Calculated properties

With PBE0-D3(BJ)//ωB97X-D3(BJ), we obtain for Ir⁺ production in the gas phase through e⁻ + IrF → Ir⁺ + F + 2e⁻ (remark: not checked against measurements; includes a large, rough spin-orbit shift; a ground state's spin is unsure) a 0 K thermochemical threshold energy of 12.80 eV.
Calculations on the gas-phase dissociative ionization e⁻ + SiCpH → SiCp + H⁺ + 2 e⁻ with CCSD(T)//ωB97X-D3(BJ) (remark: not checked against measurements) yield a 0 K thermochemical threshold energy of 16.72 eV.
With r2SCAN-D4//ωB97X-D3(BJ), we obtain for the gas-phase ion-pair formation e⁻ + W(iPr)F5 → W(iPr)F4⁺ + F⁻ + e⁻ (remark: not checked against measurements) a 0 K thermochemical threshold energy of 9.04 eV.
With PBE0-D3(BJ)//ωB97X-D3(BJ), we obtain for the gas-phase ion-pair formation e⁻ + SiH(NsBu2) → SiH⁻ + NsBu2⁺ (rearranged) + e⁻ (remark: not checked against measurements) a 0 K thermochemical threshold energy of 7.04 eV.
With PBE0-D3(BJ)//ωB97X-D3(BJ), we obtain for the gas-phase ion-pair formation e⁻ + InF3(NCMe) → InF2(NCMe)⁺ + F⁻ + e⁻ (NCMe: acetonitrile) (remark: not checked against measurements) a 0 K thermochemical threshold energy of 8.52 eV.
Calculations on the gas-phase dissociative electron attachment e⁻ + SiHMeCl2 → SiHMeCl + Cl⁻ with CCSD(T)//ωB97X-D3(BJ) (remark: not checked against measurements) yield a 0 K thermochemical threshold energy of 1.31 eV.
Calculations on the gas-phase dissociative electron attachment e⁻ + AsH2(NHMe) → AsH(NHMe)⁻ + H with B2GP-PLYP-D3(BJ)//ωB97X-D3(BJ) (remark: not checked against measurements) yield a 0 K thermochemical threshold energy of 2.02 eV.
With CCSD(T)//ωB97X-D3(BJ), we obtain for the gas-phase dissociative ionization e⁻ + SiH2(py) → SiH(py) + H⁺ + 2 e⁻ (py: pyridine) (remark: not checked against measurements) a 0 K thermochemical threshold energy of 16.67 eV.
Calculations on electron-impact ion-pair formation from gas-phase MoCl<sub>2</sub>Br<sub>2</sub> giving MoCl<sub>2</sub>Br⁺ and Br⁻ with r2SCAN-D4//ωB97X-D3(BJ) (remark: not checked against measurements) yield a 0 K thermochemical threshold energy of 8.43 eV.
Calculations on the gas-phase dissociative ionization e⁻ + Ta(SH)2 → Ta(SH)⁺ + SH + 2 e⁻ with ωB97M-V//ωB97X-D3(BJ) (remark: not checked against measurements; a ground state's spin is unsure) yield a 0 K thermochemical threshold energy of 11.26 eV.
With ωB97M-V//ωB97X-D3(BJ), we obtain for the gas-phase dissociative electron attachment e⁻ + MoCpH → MoH + Cp⁻ (remark: not checked against measurements; a ground state's spin is unsure) a 0 K thermochemical threshold energy of 1.35 eV.
With CCSD(T)//ωB97X-D3(BJ), we obtain for the gas-phase dissociative ionization e⁻ + NbO(NH2)3 → NbO(NH2)2⁺ + NH2 + 2 e⁻ (remark: not checked against measurements; some of this molecule's thresholds have a large triples correction; a structure keeps a stray imaginary mode) a 0 K thermochemical threshold energy of 11.03 eV.
With PBE0-D3(BJ)//ωB97X-D3(BJ), we obtain for e + H<sub>2</sub>S → H + SH+ + 2e (dissociative ionization, gas phase) (remark: not checked against measurements) a 0 K thermochemical threshold energy of 14.11 eV.
Calculations on e + RuBr<sub>2</sub> → Br + RuBr+ + 2e (dissociative ionization, gas phase) with PBE0-D3(BJ)//ωB97X-D3(BJ) (remark: not checked against measurements) yield a 0 K thermochemical threshold energy of 11.44 eV.
Calculations on the gas-phase ion-pair formation e⁻ + SiCl(NHMe) → Si(NHMe)⁺ + Cl⁻ + e⁻ with ωB97M-V//ωB97X-D3(BJ) (remark: not checked against measurements) yield a 0 K thermochemical threshold energy of 7.47 eV.
With r2SCAN-D4//ωB97X-D3(BJ), we obtain for the gas-phase ion-pair formation e⁻ + CuCl(NH3) → CuCl⁻ + NH3⁺ + e⁻ (remark: not checked against measurements) a 0 K thermochemical threshold energy of 10.34 eV.
Calculations on the gas-phase dissociative electron attachment e⁻ + GeMeI2 → GeI2⁻ + CH3 with ωB97M-V//ωB97X-D3(BJ) (remark: not checked against measurements) yield a 0 K thermochemical threshold energy of -0.48 eV.
Calculations on the gas-phase dissociative ionization e⁻ + ZrCl3(OPh) → ZrCl3⁺ + OPh + 2 e⁻ with B2GP-PLYP-D3(BJ)//ωB97X-D3(BJ) (remark: not checked against measurements; spin-contaminated) yield a 0 K thermochemical threshold energy of 12.36 eV.
Calculations on the gas-phase dissociative ionization e⁻ + IrH(PF3)3 → IrH(PF3)2 + PF3⁺ + 2 e⁻ with PBE0-D3(BJ)//ωB97X-D3(BJ) (remark: not checked against measurements) yield a 0 K thermochemical threshold energy of 13.44 eV.
With B2GP-PLYP-D3(BJ)//ωB97X-D3(BJ), we obtain for the gas-phase dissociative electron attachment e⁻ + Mg(vinyl)Cl → Mg(vinyl) + Cl⁻ (remark: not checked against measurements) a 0 K thermochemical threshold energy of 1.31 eV.
With ωB97M-V//ωB97X-D3(BJ), we obtain for the ion-pair process e⁻ + HfCl<sub>3</sub>(NH<sub>3</sub>) → [HfCl<sub>3</sub>]⁻ + [NH<sub>3</sub>]⁺ + e⁻ (gas phase) (remark: not checked against measurements) a 0 K thermochemical threshold energy of 9.81 eV.
Calculations on the gas-phase dissociative ionization e⁻ + Mg(NH2)(NEt2) → Mg(NH2)⁺ + NEt2 + 2 e⁻ with ωB97M-V//ωB97X-D3(BJ) (remark: not checked against measurements) yield a 0 K thermochemical threshold energy of 10.08 eV.
With ωB97M-V//ωB97X-D3(BJ), we obtain for the gas-phase dissociative electron attachment e⁻ + GeMeF → GeMe + F⁻ (remark: not checked against measurements) a 0 K thermochemical threshold energy of 2.12 eV.
With PBE0-D3(BJ)//ωB97X-D3(BJ), we obtain for the gas-phase dissociative electron attachment e⁻ + Cu(dmap) → Cu⁻ + dmap (dmap: 1-dimethylamino-2-propoxo) (remark: not checked against measurements) a 0 K thermochemical threshold energy of 1.69 eV.